formula & space group & theory & remark & relative total energy (R3c phase taken as zero) [meV/atom] \\
\hline
cubic AlBiO3 & - & MACE-MPA-0+D3(BJ) (machine-learned potential) & - & 62.08 \\
ZnGeO3 & Pnma & PBEsol & - & 18.46 \\
lithium metaniobate & C2/m & SevenNet-l3i5 (machine-learned potential) & - & 40.21 \\
RuTiO3 & R-3 & PBE & - & 126.9 \\
bismuth scandium oxide & Pm-3m & MACE-MPA-0 (machine-learned potential) & - & 334.7 \\
lithium metatantalate & Cmcm & PET-MAD-S 1.6 (machine-learned potential) & - & 197.1 \\
tetragonal sodium metaniobate & P4/mbm & WC & doubtful: it includes the strain energy of another functional's geometry & 12.06 \\